DFT results

Calculations on Au3LiS2 [#72] with r²SCAN+rVV10 yield a net moment of 0.00 μB/atom.
With r²SCAN+D4, we obtain for Lu2Te5O13 [#2] an energy of formation of -1.88 eV/atom.
Calculations on CrBaHO2 [#123] with r2SCAN yield a density of 6.08 g/cm³ and a cohesive energy of 4.75 eV/atom.
With r2SCAN, we obtain for W3TaB4 [#6] a volume of 10.5 Å³/atom.
Calculations on Fe2AgCl7 [#15] with r²SCAN+U+rVV10 yield a net moment of 0.00 μB/atom.
Calculations on Ti8MgH7 [#164] with PBE yield a density of 4.11 g/cm³, an energy above competing phases of 60 meV/atom, a cohesive energy of 3.99 eV/atom and a states at Fermi level of 0.90 per eV per atom.
Calculations on Ba2CaB2O6 [#12] with r2SCAN yield a net moment of 0.00 μB/atom.
Calculations on TiLaBO5 [#144] with r2SCAN yield a volume of 12.0 Å³/atom.